Sc5SiSe4 (I4/m) | HSE12s | volume 20.3 Å³ per atom
Pb5STe3Se (Imm2, orthorhombic) | GGA-PBEsol | volume 30.8 Å³ per atom
CuPSe (Pnma, orthorhombic) | r2SCAN meta-GGA | volume 19.3 Å³ per atom
Ta3Nb2Au (Cmmm, orthorhombic) | GGA-PBEsol | volume 17.3 Å³ per atom